First-principles data

cesium lutetium scandium sulfide (Cs2LuScS4) in #166 by HSE => K_0 47 GPa
ordered Mg0.5Zn0.5O in #8, (001) plane strained biaxially by +0.8% by r²SCAN (remark: doubtful) => hole eff. mass (directional harmonic avg.) 1.029 m0
ordered Fe2In0.5Ga0.5N in #187 by GGA-PBEsol (remark: without LO-TO splitting) => maximum zone-center phonon frequency (no LO-TO splitting) 521 1/cm
MoAsP in #29, (001) plane strained biaxially by +1% by GGA-PBEsol => average DOS within approximately ±0.4 eV of the Fermi level 0.255 states/eV per atom, elastic strain energy 3.217 meV/atom, average of the two in-plane principal stresses (tension taken as positive) 3.264 GPa
CoGaAl2 in Cmcm by r2SCAN+rVV10 => heat of formation -0.23 eV/atom
cadmium indium hafnium oxide (CdIn2HfO6) in #187 by mBEEF => heat of formation -2.00 eV/atom
ErAsO4 in #88 by HSE => calculated VBM–CBM gap 5.99 eV
neptunium sulfide (NpS2) in #129 by GGA-PBEsol => density ρ 9.075 g/cm3, mean NN distance 2.751 Å, lattice parameter along the a axis 3.853 Å, lattice parameter c 7.424 Å, average first-shell bond length around the S site 2.768 Å